Relaxed structures from a DFT study of these cases:
- H2 adsorbed on a full inhibitor layer of 3-hexyne (bound by hexyne → C6H9* + ½ H2; 3.0 per nm²) on bare Pt(111)
- the reaction C6H9* + H2 → hexyne + H* at a full inhibitor layer of 3-hexyne (bound by hexyne → C6H9* + ½ H2; 3.0 per nm²) on bare Pt(111)

They can include metastable forms and reference structures, such as a clean host or a free molecule. Learned potentials proposed many of the starting structures, and made any amorphous part.

A slab (C30H47Pt100), relaxed in r2SCAN+rVV10 with the first 50 atoms held:
177
Lattice="13.878 0 0 -6.939 12.0187 0 0 0 27.5" pbc="T T F"
Pt 0 1.602 6
Pt 2.776 1.602 6
Pt 5.551 1.602 6
Pt 8.327 1.602 6
Pt 11.102 1.602 6
Pt -1.388 4.006 6
Pt 1.388 4.006 6
Pt 4.163 4.006 6
Pt 6.939 4.006 6
Pt 9.715 4.006 6
Pt -2.776 6.41 6
Pt 0 6.41 6
Pt 2.776 6.41 6
Pt 5.551 6.41 6
Pt 8.327 6.41 6
Pt -4.163 8.814 6
Pt -1.388 8.814 6
Pt 1.388 8.814 6
Pt 4.163 8.814 6
Pt 6.939 8.814 6
Pt -5.551 11.217 6
Pt -2.776 11.217 6
Pt 0 11.217 6
Pt 2.776 11.217 6
Pt 5.551 11.217 6
Pt 1.388 0.801 8.266
Pt 4.163 0.801 8.266
Pt 6.939 0.801 8.266
Pt 9.715 0.801 8.266
Pt 12.49 0.801 8.266
Pt 0 3.205 8.266
Pt 2.776 3.205 8.266
Pt 5.551 3.205 8.266
Pt 8.327 3.205 8.266
Pt 11.102 3.205 8.266
Pt -1.388 5.609 8.266
Pt 1.388 5.609 8.266
Pt 4.163 5.609 8.266
Pt 6.939 5.609 8.266
Pt 9.715 5.609 8.266
Pt -2.776 8.012 8.266
Pt 0 8.012 8.266
Pt 2.776 8.012 8.266
Pt 5.551 8.012 8.266
Pt 8.327 8.012 8.266
Pt -4.163 10.416 8.266
Pt -1.388 10.416 8.266
Pt 1.388 10.416 8.266
Pt 4.163 10.416 8.266
Pt 6.939 10.416 8.266
Pt 5.495 0.03 10.531
Pt 1.398 2.436 10.502
Pt 6.889 2.42 10.52
Pt 9.693 2.434 10.464
Pt -1.386 2.479 10.489
Pt 8.278 4.791 10.539
Pt 11.075 4.841 10.525
Pt -1.362 7.2 10.522
Pt 6.899 7.227 10.527
Pt 0.016 9.6 10.498
Pt 2.773 9.577 10.545
Pt 8.311 9.609 10.532
Pt -2.791 9.666 10.484
Pt 1.435 11.982 10.525
Pt 4.199 12.001 10.482
Pt 2.743 0.05 10.566
Pt 4.15 2.429 10.585
Pt 0.051 4.822 10.588
Pt 2.789 4.831 10.6
Pt 5.489 4.828 10.557
Pt -4.118 7.235 10.555
Pt 1.381 7.201 10.633
Pt 4.15 7.228 10.641
Pt 5.543 9.597 10.55
Pt 6.963 11.969 10.605
Pt 8.294 1.611 12.692
Pt 11.056 1.646 12.653
Pt -0.093 1.653 12.704
Pt 8.29 6.459 12.72
Pt -1.45 8.918 12.711
Pt -0.061 11.263 12.719
Pt -4.232 8.811 12.8
Pt 2.686 1.647 12.884
Pt -1.508 4.032 12.875
Pt 9.606 3.969 12.885
Pt 1.213 4.099 12.914
Pt 6.913 4.051 12.859
Pt -2.887 6.489 12.901
Pt 4.088 8.845 12.926
Pt 6.841 8.829 12.936
Pt -2.79 11.292 12.906
Pt 2.708 11.301 12.89
Pt 5.561 11.311 12.889
Pt 5.562 1.57 12.951
Pt 4.078 4.08 13
Pt -0.071 6.533 12.98
Pt 2.677 6.531 13.032
Pt 5.493 6.469 12.974
Pt 1.271 8.891 12.973
Pt -5.608 11.273 13.022
C -2.079 5.162 14.429
C -4.685 9.872 14.426
C 3.584 10.065 14.446
C 4.317 11.251 14.45
C 2.049 2.694 14.476
C 2.649 3.946 14.461
C 5.508 4.078 14.465
C 6.13 5.329 14.525
C -1.392 6.381 14.491
C -3.878 10.994 14.547
C 9.827 3.672 14.915
C 6.045 1.689 14.95
H 7.139 1.674 15.01
C 6.926 9.023 14.986
C 1.269 9.307 15.003
H 10.148 2.639 15.051
C 2.788 6.378 15.08
H 0.637 10.192 15.127
H 6.351 9.919 15.199
H 11.629 1.168 15.264
H -0.74 2.659 15.253
H 8.849 3.777 15.384
H 7.623 6.557 15.439
H 3.735 6.836 15.36
H 6.423 8.175 15.437
H -1.178 8.315 15.377
H 5.663 0.814 15.472
H 1.103 1.082 15.495
C 5.513 2.996 15.513
C 10.85 4.649 15.476
H 1.972 6.973 15.477
H 0.801 8.473 15.521
C 8.353 9.207 15.477
C 2.671 9.592 15.533
C 11.304 0.187 15.614
C 2.693 4.941 15.574
H 3.674 0.657 15.714
C 1.308 2.138 15.671
C 6.934 5.76 15.723
C -1.506 7.315 15.667
H 8.82 8.239 15.699
H 4.487 2.852 15.866
H 10.344 5.515 15.921
H -2.57 7.413 15.919
C -3.578 11.644 15.862
H 10.287 0.308 16.006
C -0.002 2.829 16.04
H 7.558 4.918 16.039
H 3.107 8.695 15.979
H -1.605 10.74 15.952
H 0.102 3.909 16.142
H 3.551 4.706 16.217
H 1.803 4.811 16.197
H 11.43 4.174 16.281
H 2.62 10.345 16.331
H 6.11 3.307 16.383
H -5.516 9.79 16.412
H 6.336 11.72 16.378
H 2.002 2.199 16.522
H -4.482 11.661 16.481
H 0.313 6.635 16.649
H 5.37 6.978 16.646
C -2.491 10.841 16.584
C 5.3 11.728 16.725
H -2.846 9.834 16.817
H 7.672 0.235 16.949
C 6.063 6.179 16.91
C -0.736 6.817 16.89
H -0.382 2.424 16.981
H 5.047 10.718 17.056
H 5.473 5.338 17.281
H -1.155 5.882 17.267
H -2.205 11.331 17.517
H 7.954 0.072 17.618
H 12.173 0.378 17.585
H 6.693 6.535 17.728
H -0.776 7.556 17.693

A slab (C30H47Pt100), relaxed in r2SCAN+rVV10 with the first 50 atoms held:
177
Lattice="13.878 0 0 -6.939 12.0187 0 0 0 27.5" pbc="T T F"
Pt 0 1.602 6
Pt 2.776 1.602 6
Pt 5.551 1.602 6
Pt 8.327 1.602 6
Pt 11.102 1.602 6
Pt -1.388 4.006 6
Pt 1.388 4.006 6
Pt 4.163 4.006 6
Pt 6.939 4.006 6
Pt 9.715 4.006 6
Pt -2.776 6.41 6
Pt 0 6.41 6
Pt 2.776 6.41 6
Pt 5.551 6.41 6
Pt 8.327 6.41 6
Pt -4.163 8.814 6
Pt -1.388 8.814 6
Pt 1.388 8.814 6
Pt 4.163 8.814 6
Pt 6.939 8.814 6
Pt -5.551 11.217 6
Pt -2.776 11.217 6
Pt 0 11.217 6
Pt 2.776 11.217 6
Pt 5.551 11.217 6
Pt 1.388 0.801 8.266
Pt 4.163 0.801 8.266
Pt 6.939 0.801 8.266
Pt 9.715 0.801 8.266
Pt 12.49 0.801 8.266
Pt 0 3.205 8.266
Pt 2.776 3.205 8.266
Pt 5.551 3.205 8.266
Pt 8.327 3.205 8.266
Pt 11.102 3.205 8.266
Pt -1.388 5.609 8.266
Pt 1.388 5.609 8.266
Pt 4.163 5.609 8.266
Pt 6.939 5.609 8.266
Pt 9.715 5.609 8.266
Pt -2.776 8.012 8.266
Pt 0 8.012 8.266
Pt 2.776 8.012 8.266
Pt 5.551 8.012 8.266
Pt 8.327 8.012 8.266
Pt -4.163 10.416 8.266
Pt -1.388 10.416 8.266
Pt 1.388 10.416 8.266
Pt 4.163 10.416 8.266
Pt 6.939 10.416 8.266
Pt 5.495 0.03 10.531
Pt 1.398 2.437 10.502
Pt 6.887 2.421 10.52
Pt 9.692 2.433 10.463
Pt -1.386 2.481 10.489
Pt 8.278 4.792 10.538
Pt 11.076 4.841 10.524
Pt -1.363 7.201 10.521
Pt 6.899 7.226 10.528
Pt 0.015 9.6 10.498
Pt 2.773 9.576 10.543
Pt 8.31 9.611 10.533
Pt -2.792 9.666 10.484
Pt 1.434 11.982 10.524
Pt 4.198 12.002 10.48
Pt 2.743 0.051 10.566
Pt 4.15 2.429 10.586
Pt 0.052 4.823 10.588
Pt 2.788 4.832 10.603
Pt 5.488 4.827 10.558
Pt -4.12 7.234 10.554
Pt 1.38 7.202 10.631
Pt 4.152 7.227 10.639
Pt 5.544 9.597 10.551
Pt 6.963 11.97 10.604
Pt 8.294 1.611 12.689
Pt 11.056 1.644 12.652
Pt -0.093 1.653 12.704
Pt 8.289 6.458 12.722
Pt -1.45 8.919 12.711
Pt -0.062 11.264 12.719
Pt -4.233 8.811 12.798
Pt 2.685 1.649 12.887
Pt -1.511 4.033 12.874
Pt 9.606 3.97 12.883
Pt 1.209 4.101 12.917
Pt 6.912 4.051 12.861
Pt -2.886 6.491 12.897
Pt 4.084 8.844 12.926
Pt 6.839 8.829 12.935
Pt -2.791 11.293 12.904
Pt 2.709 11.3 12.885
Pt 5.562 11.312 12.888
Pt 5.564 1.571 12.955
Pt 4.078 4.078 13.005
Pt -0.073 6.535 12.979
Pt 2.675 6.529 13.027
Pt 5.492 6.468 12.973
Pt 1.27 8.892 12.971
Pt -5.609 11.275 13.022
C -2.082 5.165 14.428
C -4.687 9.871 14.424
C 3.583 10.07 14.444
C 4.321 11.252 14.45
C 2.043 2.697 14.479
C 2.648 3.946 14.465
C 5.508 4.078 14.468
C 6.131 5.329 14.524
C -1.394 6.382 14.491
C -3.882 10.995 14.544
C 9.829 3.669 14.911
C 6.048 1.688 14.955
H 7.141 1.666 15.02
H 10.164 2.64 15.044
C 6.924 9.024 14.984
C 1.265 9.311 15
C 2.79 6.382 15.074
H 0.632 10.195 15.123
H -0.73 2.73 15.244
H 6.352 9.921 15.199
H 11.66 1.162 15.268
H 8.849 3.761 15.381
H 7.619 6.563 15.437
H 3.738 6.838 15.351
H 6.419 8.176 15.436
H -1.181 8.316 15.377
H 5.661 0.814 15.475
H 1.078 1.083 15.474
C 5.517 2.997 15.517
C 10.84 4.658 15.472
H 1.977 6.98 15.471
H 0.799 8.475 15.518
C 8.353 9.205 15.475
C 2.667 9.599 15.531
C 11.31 0.188 15.613
C 2.692 4.946 15.574
H 3.671 0.658 15.711
C 1.297 2.134 15.668
C 6.935 5.763 15.722
C -1.505 7.316 15.668
H 8.819 8.236 15.693
H 4.492 2.853 15.874
H 10.325 5.527 15.902
H -2.568 7.41 15.925
C -3.585 11.645 15.859
H 10.289 0.33 15.99
H 7.563 4.924 16.037
H 3.102 8.702 15.978
H -1.614 10.738 15.955
C -0.004 2.833 16.054
H 0.122 3.901 16.231
H 3.546 4.713 16.222
H 1.798 4.821 16.193
H 11.413 4.195 16.289
H 2.615 10.353 16.329
H 6.117 3.309 16.384
H -5.514 9.785 16.411
H 6.321 11.692 16.414
H 1.995 2.171 16.518
H -4.49 11.665 16.475
H 0.32 6.64 16.638
H 5.363 6.972 16.645
C -2.501 10.84 16.584
C 5.279 11.711 16.739
H -2.858 9.834 16.816
C 6.063 6.179 16.909
C -0.729 6.817 16.886
H -0.412 2.377 16.959
H 5.007 10.702 17.06
H 5.479 5.337 17.285
H -1.143 5.881 17.264
H -2.218 11.331 17.518
H 12.142 0.356 17.603
H 6.691 6.542 17.725
H -0.766 7.555 17.691
H 2.604 6.704 18.227
H 2.957 7.346 18.35

A slab (C30H45Pt100), relaxed in r2SCAN+rVV10 with the first 50 atoms held:
175
Lattice="13.878 0 0 -6.939 12.0187 0 0 0 27.5" pbc="T T F"
Pt 0 1.602 6
Pt 2.776 1.602 6
Pt 5.551 1.602 6
Pt 8.327 1.602 6
Pt 11.102 1.602 6
Pt -1.388 4.006 6
Pt 1.388 4.006 6
Pt 4.163 4.006 6
Pt 6.939 4.006 6
Pt 9.715 4.006 6
Pt -2.776 6.41 6
Pt 0 6.41 6
Pt 2.776 6.41 6
Pt 5.551 6.41 6
Pt 8.327 6.41 6
Pt -4.163 8.814 6
Pt -1.388 8.814 6
Pt 1.388 8.814 6
Pt 4.163 8.814 6
Pt 6.939 8.814 6
Pt -5.551 11.217 6
Pt -2.776 11.217 6
Pt 0 11.217 6
Pt 2.776 11.217 6
Pt 5.551 11.217 6
Pt 1.388 0.801 8.266
Pt 4.163 0.801 8.266
Pt 6.939 0.801 8.266
Pt 9.715 0.801 8.266
Pt 12.49 0.801 8.266
Pt 0 3.205 8.266
Pt 2.776 3.205 8.266
Pt 5.551 3.205 8.266
Pt 8.327 3.205 8.266
Pt 11.102 3.205 8.266
Pt -1.388 5.609 8.266
Pt 1.388 5.609 8.266
Pt 4.163 5.609 8.266
Pt 6.939 5.609 8.266
Pt 9.715 5.609 8.266
Pt -2.776 8.012 8.266
Pt 0 8.012 8.266
Pt 2.776 8.012 8.266
Pt 5.551 8.012 8.266
Pt 8.327 8.012 8.266
Pt -4.163 10.416 8.266
Pt -1.388 10.416 8.266
Pt 1.388 10.416 8.266
Pt 4.163 10.416 8.266
Pt 6.939 10.416 8.266
Pt 5.495 0.03 10.532
Pt 1.399 2.435 10.502
Pt 6.889 2.421 10.52
Pt 9.693 2.434 10.463
Pt -1.385 2.48 10.489
Pt 8.278 4.793 10.538
Pt 11.075 4.841 10.525
Pt -1.362 7.2 10.521
Pt 6.899 7.227 10.528
Pt 0.015 9.6 10.497
Pt 2.773 9.576 10.544
Pt 8.31 9.609 10.532
Pt -2.792 9.667 10.484
Pt 1.435 11.982 10.524
Pt 4.199 12.001 10.481
Pt 2.743 0.051 10.566
Pt 4.151 2.429 10.586
Pt 0.052 4.821 10.588
Pt 2.79 4.831 10.602
Pt 5.489 4.829 10.557
Pt -4.118 7.235 10.555
Pt 1.38 7.201 10.632
Pt 4.15 7.229 10.641
Pt 5.543 9.596 10.552
Pt 6.963 11.968 10.606
Pt 8.294 1.611 12.69
Pt 11.057 1.645 12.651
Pt -0.091 1.653 12.703
Pt 8.29 6.459 12.721
Pt -1.451 8.917 12.709
Pt -0.061 11.262 12.718
Pt -4.234 8.811 12.801
Pt 2.689 1.647 12.886
Pt -1.507 4.032 12.875
Pt 6.913 4.049 12.858
Pt 9.607 3.969 12.882
Pt 1.214 4.099 12.916
Pt -2.887 6.49 12.9
Pt 4.084 8.844 12.929
Pt 6.839 8.829 12.938
Pt -2.79 11.291 12.907
Pt 2.707 11.3 12.886
Pt 5.56 11.311 12.891
Pt 5.563 1.569 12.954
Pt 4.08 4.08 13.002
Pt -0.071 6.532 12.981
Pt 2.678 6.53 13.031
Pt 5.494 6.469 12.972
Pt 1.269 8.89 12.969
Pt -5.609 11.273 13.021
C -2.08 5.162 14.428
C -4.687 9.873 14.427
C 3.576 10.068 14.447
C 4.314 11.251 14.45
C 2.052 2.694 14.478
C 2.651 3.946 14.462
C 5.512 4.078 14.466
C 6.133 5.33 14.523
C -1.394 6.38 14.491
C -3.877 10.993 14.549
C 9.828 3.669 14.911
C 6.049 1.687 14.954
H 7.142 1.664 15.017
H 10.152 2.638 15.046
C 6.923 9.027 14.987
C 1.259 9.301 14.998
C 2.795 6.381 15.078
H 0.616 10.177 15.123
H -0.733 2.664 15.242
H 6.351 9.925 15.198
H 11.636 1.167 15.263
H 8.849 3.771 15.38
H 7.621 6.565 15.433
H 3.745 6.835 15.353
H 6.418 8.182 15.442
H -1.183 8.314 15.381
H 5.663 0.814 15.476
H 1.107 1.08 15.497
C 5.521 2.997 15.515
C 10.847 4.649 15.474
H 1.983 6.981 15.477
H 0.801 8.46 15.513
C 8.351 9.209 15.478
C 2.657 9.605 15.533
C 11.304 0.188 15.613
C 2.694 4.944 15.574
H 3.675 0.655 15.716
C 1.31 2.137 15.672
C 6.939 5.764 15.719
C -1.509 7.313 15.669
H 8.817 8.24 15.699
H 4.496 2.855 15.874
H 10.338 5.516 15.916
H -2.573 7.409 15.921
C -3.578 11.642 15.864
H 10.286 0.318 16.001
C -0.001 2.827 16.036
H 7.57 4.926 16.031
H 3.096 8.718 15.998
H -1.604 10.741 15.959
H 0.104 3.907 16.145
H 3.549 4.707 16.22
H 1.801 4.818 16.194
H 11.425 4.177 16.281
H 2.593 10.37 16.318
H 6.122 3.309 16.382
H -5.517 9.791 16.413
H 6.33 11.713 16.387
H 2.003 2.2 16.524
H -4.483 11.66 16.482
H 0.311 6.636 16.649
C -2.493 10.838 16.587
H 5.375 6.975 16.653
C 5.292 11.725 16.728
H -2.847 9.83 16.814
C 6.072 6.176 16.911
C -0.739 6.812 16.89
H -0.389 2.416 16.972
H 5.033 10.716 17.058
H 5.486 5.333 17.283
H -1.155 5.874 17.262
H -2.212 11.325 17.523
H 12.163 0.375 17.589
H 6.705 6.531 17.727
H -0.783 7.547 17.697

A slab (C24H37Pt100), relaxed in r2SCAN+rVV10 with the first 50 atoms held:
161
Lattice="13.878 0 0 -6.939 12.0187 0 0 0 27.5" pbc="T T F"
Pt 0 1.602 6
Pt 2.776 1.602 6
Pt 5.551 1.602 6
Pt 8.327 1.602 6
Pt 11.102 1.602 6
Pt -1.388 4.006 6
Pt 1.388 4.006 6
Pt 4.163 4.006 6
Pt 6.939 4.006 6
Pt 9.715 4.006 6
Pt -2.776 6.41 6
Pt 0 6.41 6
Pt 2.776 6.41 6
Pt 5.551 6.41 6
Pt 8.327 6.41 6
Pt -4.163 8.814 6
Pt -1.388 8.814 6
Pt 1.388 8.814 6
Pt 4.163 8.814 6
Pt 6.939 8.814 6
Pt -5.551 11.217 6
Pt -2.776 11.217 6
Pt 0 11.217 6
Pt 2.776 11.217 6
Pt 5.551 11.217 6
Pt 1.388 0.801 8.266
Pt 4.163 0.801 8.266
Pt 6.939 0.801 8.266
Pt 9.715 0.801 8.266
Pt 12.49 0.801 8.266
Pt 0 3.205 8.266
Pt 2.776 3.205 8.266
Pt 5.551 3.205 8.266
Pt 8.327 3.205 8.266
Pt 11.102 3.205 8.266
Pt -1.388 5.609 8.266
Pt 1.388 5.609 8.266
Pt 4.163 5.609 8.266
Pt 6.939 5.609 8.266
Pt 9.715 5.609 8.266
Pt -2.776 8.012 8.266
Pt 0 8.012 8.266
Pt 2.776 8.012 8.266
Pt 5.551 8.012 8.266
Pt 8.327 8.012 8.266
Pt -4.163 10.416 8.266
Pt -1.388 10.416 8.266
Pt 1.388 10.416 8.266
Pt 4.163 10.416 8.266
Pt 6.939 10.416 8.266
Pt 11.114 0.002 10.462
Pt 1.41 2.416 10.522
Pt 9.703 2.418 10.496
Pt -1.391 2.457 10.515
Pt 8.302 4.784 10.545
Pt 11.083 4.828 10.531
Pt -1.362 7.206 10.512
Pt 6.914 7.221 10.529
Pt -0.004 9.638 10.489
Pt 2.779 9.594 10.477
Pt 5.56 9.605 10.514
Pt 8.326 9.613 10.532
Pt -2.788 9.665 10.498
Pt 1.358 12.015 10.495
Pt 2.792 0.049 10.582
Pt 5.531 0.013 10.599
Pt 4.177 2.406 10.595
Pt 6.908 2.418 10.551
Pt 0.036 4.793 10.579
Pt 2.791 4.787 10.602
Pt 5.511 4.796 10.556
Pt -4.112 7.234 10.562
Pt 1.379 7.172 10.567
Pt 4.159 7.176 10.577
Pt -6.881 11.998 10.556
Pt -0.113 1.594 12.731
Pt 8.352 1.561 12.733
Pt 11.062 1.551 12.746
Pt 8.317 6.447 12.724
Pt -1.397 8.898 12.71
Pt -4.221 8.818 12.82
Pt 1.382 8.881 12.768
Pt 4.13 8.871 12.783
Pt 2.775 11.218 12.767
Pt 5.494 11.239 12.77
Pt 2.712 1.658 12.917
Pt 9.63 3.94 12.913
Pt -1.514 3.987 12.884
Pt 6.934 4.021 12.868
Pt 1.2 4.077 12.898
Pt -2.852 6.488 12.894
Pt -0.016 6.526 12.928
Pt 5.524 6.47 12.938
Pt 6.838 8.85 12.923
Pt 0.028 11.214 12.91
Pt -2.748 11.281 12.933
Pt 5.606 1.553 12.991
Pt 4.094 4.097 13.002
Pt 2.726 6.553 12.954
Pt -5.609 11.277 12.968
C 2.64 4.025 14.444
C -2.029 5.18 14.42
C -4.714 9.924 14.419
H 0.249 11.075 14.436
C 2.064 2.757 14.482
C 5.523 4.109 14.463
C 6.154 5.357 14.501
C -1.301 6.378 14.461
C -3.847 10.998 14.56
C 9.903 3.673 14.945
C 6.053 1.733 14.996
C 2.745 6.505 15.012
C 6.855 9.156 14.965
H 7.145 1.72 15.07
H 10.281 2.657 15.084
H 6.301 10.083 15.133
H -0.755 2.513 15.293
H 3.667 6.995 15.323
H 1.906 7.117 15.344
H -0.895 8.295 15.32
H 8.928 3.738 15.429
H 7.599 6.649 15.395
H 6.315 8.341 15.44
H 5.672 0.867 15.534
H 1.198 1.111 15.522
C 5.513 3.048 15.53
C 10.893 4.7 15.478
C 2.649 5.066 15.527
C 8.285 9.301 15.467
C -1.334 7.34 15.625
H 3.714 0.654 15.733
C 1.345 2.18 15.681
C 6.948 5.826 15.691
H 8.715 8.323 15.71
H 4.482 2.916 15.875
H 10.365 5.578 15.872
H -2.386 7.545 15.86
C -3.553 11.644 15.878
C -0.007 2.795 16.039
H 7.608 5.012 16.007
H -1.584 10.731 15.995
H 0.024 3.885 16.069
H 1.745 4.937 16.131
H 3.495 4.853 16.194
H -2.413 4.27 16.313
H 6.103 3.372 16.399
H -5.575 9.897 16.391
H 2.031 2.291 16.534
H -4.461 11.671 16.489
H 5.343 6.997 16.597
C -2.481 10.828 16.609
H 0.43 6.62 16.67
H -2.845 9.822 16.827
C 6.063 6.226 16.873
C -0.625 6.807 16.869
H -0.331 2.426 17.016
H -1.074 5.878 17.222
H 5.502 5.371 17.256
H -2.214 11.309 17.553
H 6.678 6.614 17.687
H -0.687 7.54 17.676

A slab (C24H37Pt100), relaxed in r2SCAN+rVV10 with the first 50 atoms held:
161
Lattice="13.878 0 0 -6.939 12.0187 0 0 0 27.5" pbc="T T F"
Pt 0 1.602 6
Pt 2.776 1.602 6
Pt 5.551 1.602 6
Pt 8.327 1.602 6
Pt 11.102 1.602 6
Pt -1.388 4.006 6
Pt 1.388 4.006 6
Pt 4.163 4.006 6
Pt 6.939 4.006 6
Pt 9.715 4.006 6
Pt -2.776 6.41 6
Pt 0 6.41 6
Pt 2.776 6.41 6
Pt 5.551 6.41 6
Pt 8.327 6.41 6
Pt -4.163 8.814 6
Pt -1.388 8.814 6
Pt 1.388 8.814 6
Pt 4.163 8.814 6
Pt 6.939 8.814 6
Pt -5.551 11.217 6
Pt -2.776 11.217 6
Pt 0 11.217 6
Pt 2.776 11.217 6
Pt 5.551 11.217 6
Pt 1.388 0.801 8.266
Pt 4.163 0.801 8.266
Pt 6.939 0.801 8.266
Pt 9.715 0.801 8.266
Pt 12.49 0.801 8.266
Pt 0 3.205 8.266
Pt 2.776 3.205 8.266
Pt 5.551 3.205 8.266
Pt 8.327 3.205 8.266
Pt 11.102 3.205 8.266
Pt -1.388 5.609 8.266
Pt 1.388 5.609 8.266
Pt 4.163 5.609 8.266
Pt 6.939 5.609 8.266
Pt 9.715 5.609 8.266
Pt -2.776 8.012 8.266
Pt 0 8.012 8.266
Pt 2.776 8.012 8.266
Pt 5.551 8.012 8.266
Pt 8.327 8.012 8.266
Pt -4.163 10.416 8.266
Pt -1.388 10.416 8.266
Pt 1.388 10.416 8.266
Pt 4.163 10.416 8.266
Pt 6.939 10.416 8.266
Pt 1.403 2.419 10.52
Pt 6.904 2.417 10.54
Pt 9.706 2.424 10.492
Pt -1.392 2.461 10.512
Pt 8.298 4.784 10.543
Pt 11.08 4.832 10.532
Pt -1.363 7.201 10.513
Pt 6.912 7.221 10.531
Pt -0.001 9.622 10.468
Pt 2.782 9.594 10.491
Pt 5.556 9.604 10.529
Pt 8.323 9.612 10.534
Pt -2.789 9.668 10.493
Pt 1.387 12.013 10.481
Pt 4.185 12.016 10.477
Pt 5.502 0.029 10.559
Pt 2.767 0.052 10.582
Pt 4.164 2.418 10.595
Pt 0.038 4.794 10.58
Pt 2.792 4.795 10.605
Pt 5.509 4.805 10.556
Pt -4.111 7.235 10.56
Pt 1.378 7.167 10.569
Pt 4.157 7.189 10.591
Pt -6.895 11.989 10.572
Pt -0.111 1.611 12.73
Pt 8.336 1.568 12.727
Pt 11.056 1.576 12.735
Pt 8.321 6.444 12.723
Pt -1.403 8.914 12.716
Pt -4.213 8.818 12.814
Pt 4.127 8.835 12.819
Pt 1.345 8.891 12.767
Pt 0.001 11.231 12.771
Pt 2.722 11.24 12.811
Pt 5.528 11.262 12.818
Pt 2.709 1.666 12.916
Pt 9.627 3.942 12.915
Pt -1.513 4.002 12.884
Pt 6.934 4.024 12.862
Pt 1.202 4.085 12.905
Pt -2.851 6.494 12.9
Pt -0.027 6.529 12.931
Pt 6.861 8.833 12.925
Pt -2.752 11.288 12.92
Pt 5.602 1.551 12.973
Pt 4.091 4.097 13.003
Pt 5.52 6.461 12.952
Pt 2.704 6.556 12.966
Pt -5.599 11.283 12.993
H 4.13 10.463 13.719
C -2.034 5.185 14.425
C -4.695 9.909 14.421
C 2.062 2.76 14.485
C 2.644 4.025 14.451
C 5.528 4.086 14.46
C 6.157 5.335 14.503
C -1.306 6.382 14.47
C -3.852 11.004 14.551
C 9.904 3.669 14.944
C 6.064 1.703 14.976
H 7.156 1.688 15.049
C 2.719 6.505 15.023
C 6.888 9.122 14.971
H 10.293 2.656 15.077
H 6.335 10.047 15.149
H -0.754 2.545 15.294
H 3.619 7.028 15.342
H 1.855 7.086 15.348
H -0.873 8.288 15.337
H 8.93 3.72 15.432
H 7.604 6.623 15.397
H 6.351 8.303 15.442
H 5.681 0.833 15.505
H 1.183 1.116 15.516
C 5.525 3.017 15.52
C 10.885 4.702 15.479
C 2.669 5.062 15.537
C 8.318 9.271 15.47
C -1.33 7.34 15.636
H 3.708 0.662 15.72
C 1.34 2.182 15.683
C 6.953 5.801 15.693
H 8.756 8.293 15.701
H 4.496 2.882 15.871
H 10.349 5.578 15.868
H -2.381 7.562 15.866
H -1.572 10.743 15.946
C -3.547 11.65 15.866
C -0.005 2.81 16.045
H 7.612 4.986 16.01
H 0.04 3.898 16.088
H 1.793 4.914 16.177
H 3.545 4.865 16.168
H -2.424 4.278 16.319
H 6.12 3.338 16.387
H -5.541 9.859 16.4
H 2.029 2.281 16.534
H -4.447 11.667 16.489
H 5.328 6.953 16.586
C -2.458 10.839 16.578
H 0.41 6.57 16.685
H -2.815 9.832 16.803
C 6.066 6.203 16.873
C -0.639 6.79 16.883
H -0.336 2.433 17.016
H -1.116 5.875 17.238
H 5.526 5.343 17.274
H -2.174 11.322 17.516
H 6.676 6.619 17.676
H -0.68 7.526 17.688
